First-principles data

## Mo2SSe3, 2D form, +1.6% uniaxial strain along a shortest lattice vector
DFT-PBE results
strain-induced change in total energy: 2.491 meV per atom
uniaxial stress (tension positive): 1.613 N/m

## Y3In4N7 (space group C2/m, monoclinic)
PET-OMat-S (machine-learned potential) results
ΔH_f: -0.63 eV atom⁻¹

## FeTi2CSn (space group P4/mmm, tetragonal)
MACE-MPA-0 (machine-learned potential) results
remark: not the ground state
B_0: 172 GPa

## HgCdTe2 (space group P6_3mc, hexagonal)
Stillinger-Weber (force field) results
softest optical mode frequency at q = 0 (negative if unstable): 28.34 cm-1

## rubidium hydroxide (space group Cmcm, orthorhombic), +4.5% shear strain between [010] and [001]
optB86b-vdW results
m_e*: 0.44 m_e

## HfSi3O8 (space group C2, monoclinic)
optB88-vdW results
remark: doubtful
direction-averaged hole mass m_h (harmonic mean): 4.118 m_e

## PbGe2SiO8 (space group Cmmm, orthorhombic)
DFT-PBEsol results
ΔH_f: -1.73 eV atom⁻¹

## Zn4HfSiO8 (space group I-4, tetragonal)
SevenNet-l3i5+D3(BJ) (machine-learned potential) results
elastic constant C44: 36.47 GPa
polycrystalline Poisson's ratio ν (Hill average): 0.385
longitudinal sound velocity v_l (polycrystalline): 5.227 km/s
speed of sound (shear waves, polycrystal): 2.261 km/s
elastic Debye temperature θ_D: 326.4 K

## TiSi2O6 (space group C2)
DFT-PBEsol results
remark: doubtful
m_e*: 5.70 m_e

## CoHfF6 (space group Fm-3m, cubic)
PET-OMat-S (machine-learned potential) results
remark: without LO-TO splitting
ω_max(Γ): 655 cm-1

## BaPbZrNbO6 (space group P4mm, tetragonal)
SevenNet-0 (machine-learned potential) results
softest optical mode frequency at q = 0 (negative if unstable): -38.86 cm-1

## TiPdGe (space group P-62m, hexagonal), -2% uniaxial strain along [11-20]
AM05 results
near-Fermi-level density of states (DOS, window half-width ≈ 0.2 eV): 0.505 states/eV per atom

## Ir3Co3Al2 (space group P-6m2, hexagonal)
SevenNet-l3i5 (machine-learned potential) results
volume per atom: 13.0 Å³ per atom

## RbLi2CrO3 (space group Cmcm, orthorhombic)
DFT (r2SCAN) results
maximum atom-resolved spin moment: 2.890 μ_B

## Nb2CSi (space group Pmmn), at 3 GPa
DFT-PBE results
volume per atom: 14.0 Å³ per atom

## KScSn2O6 (space group Amm2, orthorhombic)
MACE-MPA-0 (machine-learned potential) results
B_0: 118 GPa